First-principles data

Compound & System & Method & Highest occupied eigenvalue aligned to the electrostatic vacuum potential on the atom's side [eV] & ε$_{LUMO}$ relative to E$_{vac}$ on the atom's side [eV] \\
\hline
one Pb atom on substrate-free monolayer 1H-WS$_2$ with an isolated O_S point defect in the top S sublayer & adsorbed state reached from the upper face, periodic substrate layer of 81 atoms & HSE06+rVV10 on r²SCAN+rVV10 geometries & -4.28 & -3.77 \\